Simulation summary

With r2SCAN, we obtain for cadmium telluride (CdTe) (F-43m) (biaxial tension, ε_xx = ε_yy, σ_zz = 0, z ⊥ (100)) (remark: past the first instability in r2SCAN) a normal stress σ along the in-plane [010] direction at the highest point of the stress-strain curve (σ > 0 in tension) of 7.76 GPa, a normal stress along the in-plane direction transverse to [010] at the highest stress (tensile positive, compressive negative) of 7.76 GPa, a minimum Cd–Te distance at maximum stress among atoms that are neighbors in the unstrained crystal of 3.09 Å and a max. Cd-Te interatomic distance at max. stress (zero-strain neighbor list) of 3.09 Å.